PBEsol predicts that CsLaPbF6 in P3 has a hole mass (harmonic mean over directions) of 2.843 m_e, a shear modulus (Hill average) of 20.13 GPa, a Young's modulus (Hill average) of 53.56 GPa, an elastic constant C11 of 77.71 GPa and an elastic constant C12 of 39.87 GPa.

r2SCAN gives Cs₃KPb₄O₆ in R3, no. 146 a hole mass (harmonic mean over directions) of 0.411 m_e, a highest zone-centre vibration of the computed cell of 591.3 cm⁻¹ and an energy of mixing from K2Pb2O3 and Cs2Pb2O3 in the I213 structure of 11.23 meV/atom.

optB88-vdW gives Sn2ZrF8 in C2/m a hole mass (harmonic mean over directions) of 1.067 m_e.

LDA predicts that Ba₃Lu₂Se₆ in I4/mmm, no. 139 has a hole mass (harmonic mean over directions) of 0.511 m_e.

r2SCAN gives MgCu₂SiS₂TeSe in P1, no. 1 (remark: doubtful) a hole mass (harmonic mean over directions) of 0.612 m_e.

PBEsol+D3(BJ) predicts that BeMg₄Se₅ in I4̄, no. 82 has a hole mass (harmonic mean over directions) of 0.436 m_e.

PBEsol gives BaLaAgS₂Se in Cmcm, no. 63 a hole mass (harmonic mean over directions) of 0.553 m_e.

mBJ gives Mg₃Se₂Te in Imm2, no. 44 (remark: doubtful) a hole mass (harmonic mean over directions) of 0.856 m_e.

LDA gives LiCuGa₂Se₄ in I4̄, no. 82 a hole mass (harmonic mean over directions) of 0.327 m_e.

r2SCAN gives BeZnSi₂P₄ in I4̄, no. 82 a hole mass (harmonic mean over directions) of 0.318 m_e.

mBJ predicts that Ba₂PbSnO₆ in C2/m, no. 12 (remark: doubtful) has a hole mass (harmonic mean over directions) of 2.071 m_e.

optB86b-vdW gives MgAg₂HfTe₄ in I4̄2m, no. 121 a hole mass (harmonic mean over directions) of 0.970 m_e.

r2SCAN gives aluminum orthoarsenate in P2/c, no. 13 (remark: doubtful) a hole mass (harmonic mean over directions) of 1.727 m_e.

r2SCAN predicts that Rb₅AuO₂Te in P4/mmm, no. 123 (remark: doubtful) has a hole mass (harmonic mean over directions) of 2.196 m_e.

r2SCAN predicts that ScTlGeBr6 in P312 has a hole mass (harmonic mean over directions) of 2.435 m_e.

optB88-vdW predicts that In₂Ga₂S₃Se in Cm, no. 8 has a hole mass (harmonic mean over directions) of 0.304 m_e.

SOGGA11 gives Na₅BiF₈ in C2/m, no. 12 (remark: doubtful) a hole mass (harmonic mean over directions) of 5.808 m_e.

optPBE-vdW gives Cu2TeBr6 in R-3 (remark: doubtful) a hole mass (harmonic mean over directions) of 2.258 m_e.

r2SCAN+rVV10+SOC gives AuAlSe2 in Pccm a hole mass (harmonic mean over directions) of 0.317 m_e.

TASK gives B₂PN in R3m, no. 160 a hole mass (harmonic mean over directions) of 0.261 m_e.

r2SCAN predicts that LiTlS in P3m1, no. 156 has a hole mass (harmonic mean over directions) of 0.495 m_e.

LDA predicts that Pb₃Ga₂O₆ in I4/mmm, no. 139 (remark: doubtful) has a hole mass (harmonic mean over directions) of 0.915 m_e.

vdW-DF-C09 predicts that BaInSiH in P3m1, no. 156 has a hole mass (harmonic mean over directions) of 1.193 m_e.

r2SCAN gives AgLiZnTe₂ in P3m1, no. 156 a hole mass (harmonic mean over directions) of 0.336 m_e.